HISS run on BaCa3Sr4Cd8 (R3m) (remark: doubtful: it includes the strain energy of another functional's geometry) finished: E_mix (ref. BaSrCd2 and CaSrCd2, both R3m) = -1.583 meV/atom